TiN (Fm3̄m), Ag diffusing by the vacancy mechanism, N sublattice, paired with V_N, rich limits at the elemental references or the onset of spontaneous vacancy formation, other compounds not considered; optB86b-vdW on r2SCAN geometries (remark: the same calculation in r2SCAN missed its lab check; diffusion in real samples may be far faster); Q with thermal equilibrium vacancies (Ti-rich limit) 3.46 eV; Q with thermal equilibrium vacancies (N-rich limit) 5.98 eV
Si₂CN₄ (Aea2), Na interstitial (Naᵢ), chemical potentials referenced to the elemental phases; r2SCAN with HSE06 band edges (remark: a lower state may be missing; not checked against measurements); midgap formation energy -0.75 eV; thermodynamically stable charge state at E_F = E_VBM + E_g/2 1 e
second intermediate state on the reaction path for Ge–O bond rupture by HCl in water-solvated GeCl₃-OGeH₃ (cluster model for GeO₂), 3 further explicit waters, etchant at 1 mol/L, its parts already together, associative path; at this point: adduct; ωB97M-V/SMD//B3LYP-D4; Wiberg bond index of the Ge–O bond to the leaving group 0.42; IAO atomic charge at the Ge centre 1.09 e; q_IAO(leaving O) -0.78 e
Hf₅ZnSb₃ (P6₃/mcm), after r2SCAN structural relaxation; r2SCAN with spin–orbit coupling; specific Sharvin conductance, (0001) plane 0.231 ×10¹⁵ S/m²; specific Sharvin conductance, (101̄0) plane 0.209 ×10¹⁵ S/m²; specific Sharvin conductance, (112̄0) plane 0.209 ×10¹⁵ S/m²; specific Sharvin conductance, (101̄1) plane 0.241 ×10¹⁵ S/m²
zero-bias junction of FE Hf₀.₅Zr₀.₅O₂(001) (Pca2_1) with Ti-terminated TiN(111) on both sides, 8 cation planes thick, ordered alloy, rock-salt TiN strained to fit the film, abrupt single-domain model, polarization counted from cubic fluorite, with 1/6 O added for each outermost cation at its top interface, polarized away from the top interface, planes counted from the interface that the polarization points away from; r2SCAN+rVV10 (remark: not checked against measurements; the film became distorted at an interface); out-of-plane component of the cation–anion relative polar displacement for cation layer 2 0.26 Å; out-of-plane component of the cation–anion relative polar displacement for cation layer 3 0.27 Å; out-of-plane component of the cation–anion relative polar displacement for cation layer 4 0.27 Å; out-of-plane component of the cation–anion relative polar displacement for cation layer 5 0.27 Å; out-of-plane component of the cation–anion relative polar displacement for cation layer 6 0.27 Å; out-of-plane component of the cation–anion relative polar displacement for cation layer 7 0.18 Å
gaseous PMe, name: methylphosphorus; ωB97M-V//ωB97X-D3(BJ); P 3p contribution to the orbital occupied by the extra electron at the optimized anion geometry 94 %; root-mean-square radius of the excess electron's orbital at the optimized anion geometry 1.8 Å
amorphous In-Ga oxide (In:Ga = 1:1), O atom (bonded to 1 In and 2 Ga; 3.15 Å from the defect) at an O vacancy holding one H (charge +1; as H on metal; the missing O was bonded to 1 In and 2 Ga; nearest metals Ga at 1.7 Å, In at 2.2 Å, Ga at 2.8 Å, In at 3.4 Å and Ga at 3.6 Å); r2SCAN (remark: not checked against measurements; a learned potential made the glass; includes a lasting rearrangement of the glass; without the cell's charged background, about 0.2 eV higher per unit of positive charge; with the core hole its sign may differ); initial-state O 1s core-level binding energy shift relative to the O average in the defect-free film -0.02 eV; defect-induced initial-state shift in the O 1s binding energy of the same atom -0.16 eV
hexagonal La₂O₃ (P3̄m1), pair made of a vacant O site and N substituting for O (Va_O–N_O), lowest formation energy configuration for each q; r2SCAN (remark: not checked against measurements); E(0/−) - E_VBM 3.67 eV; pressure dependence of the (0/-1) level above E_V, d(E_T − E_V)/dP 22 meV/GPa; rate of change with pressure of E_C − E_T for the (0/-1) level -20 meV/GPa
β-Si3N4(0001) with 6.0 F and 6.0 NH per nm², recoil ejection of NH from the surface, whole NH group kicked along the outward surface normal, 2 N–Si bonds to the surface, group's N atom 1.32 Å below the topmost atom, 1.50 nm² cell, 0 K; r2SCAN+rVV10 on r2SCAN geometries (remark: not checked against measurements); ΔE for removal of neutral NH to infinity (all atoms frozen) 7.74 eV
amorphous In-Ga-Zn oxide (In:Ga:Zn = 1:3:6), O atom (bonded to 1 In, 1 Ga and 1 Zn; to 1 In, 1 Ga and 2 Zn without the defect; 3.04 Å from the defect) at an O vacancy holding two H (charge +2; as one H on metal and a hydroxyl; the missing O was bonded to 1 In, 1 Ga and 1 Zn; nearest metals Ga at 2.1 Å, Zn at 2.5 Å, In at 2.7 Å, Zn at 3.3 Å and Ga at 3.5 Å); r2SCAN (remark: not checked against measurements; a learned potential made the glass; without the cell's charged background, about 0.2 eV higher per unit of positive charge; with the core hole its sign may differ); initial-state O 1s core-level binding energy shift relative to the O average in the defect-free film 0.30 eV; defect-induced initial-state shift in the O 1s binding energy of the same atom 0.29 eV
subsurface interstitial N under the Al-terminated θ-CuAl2(001) surface, 1.4 N atoms/nm², most stable site 2.15 to 5 Å deep; rev-vdW-DF2 (remark: this method missed its lab check on pure metals); N absorption energy E_abs referenced to gas-phase NH₃ − 3/2 H₂ (negative values are exothermic) -0.25 eV; ΔE vs. N(ads) 0.32 eV
gas-phase reaction P(OSiMe3)3 → P(OSiMe3)2 + OSiMe3; a collision-limit estimate on r2SCAN-D4//PBE0-D3(BJ) (remark: not checked against measurements); upper-limit estimate of log10(k_∞ / s⁻¹) at T = 200 °C -26.2; upper-limit estimate of log10(k_∞ / s⁻¹) at T = 300 °C -17.9; upper-limit estimate of log10(k_∞ / s⁻¹) at T = 400 °C -12.1
aqueous [InF3(OH)(H2O)2]⁻, octahedral, singlet; ωB97M-V/SMD//B3LYP-D4 with no outer waters; min. In-F Wiberg bond order (WBO) 0.40; highest Wiberg bond index (WBI) between In and F 0.41; In–OH Wiberg bond index 0.53; minimum indium–water Wiberg bond index 0.22; maximum In–OH₂ Wiberg bond index 0.23
Si3Ge (P-4m2) with Al on 1.56% of the Ge sites (1.9×10²⁰ cm⁻³), ordered alloy, periodic array of neutral dopants, at the undoped r2SCAN lattice, no spin-orbit coupling; TASK on r2SCAN geometries (remark: not checked against measurements); Fermi level depth below the valence band maximum (undoped host, rigid-band approximation, same hole concentration) 0.138 eV; rigid-band DOS at E_F of the host at the same p-type carrier concentration 2.3e+21 per eV per cm³
rs-GaN with 8.33 cation% Zn and 8.33 cation% Si, stress-free, Ga₄₀Zn₄Si₄N₄₈ SQS supercell, one configuration; LDA (remark: the same calculation in r2SCAN+rVV10 missed its lab check); E − E_wz 817.1 meV per formula unit
amorphous InGaZnO4 (cooled at 270 K/ps), O atom (neighbours Zn at 1.91 Å (which has 3 O), In at 2.00 Å (4 O), In at 2.13 Å (5 O); 2.77 Å from the defect) at an O vacancy holding one H (charge +1; as H on metal; the missing O was bonded to 1 In, 1 Ga and 2 Zn; nearest metals Ga at 1.9 Å, Zn at 2.4 Å, Zn at 2.5 Å, In at 2.8 Å and Ga at 3.3 Å); r2SCAN (remark: such values missed their lab check; a learned potential made the glass); C_Q (e²qQ/h) of ¹⁷O 5.32 MHz; asymmetry η_Q of the quadrupole coupling tensor 0.74